formula	case	functional	remark	mean bond length of O bound to 2 cations (at the surface) [Å]	mean Bader charge of O bound to 2 cations (at the surface) [e]	mean bond length of O bound to 3 cations (at the surface) [Å]	mean Bader charge of O bound to 3 cations (at the surface) [e]
isolated GeO2(100) slab of 6 cation planes built from the α-PbO2-like Pbcn phase	Miller indices referred to a 4.3 × 5.3 × 4.8 Å cell, clean surface	r2SCAN+rVV10	not checked against measurements	1.79	-1.16	1.89	-1.29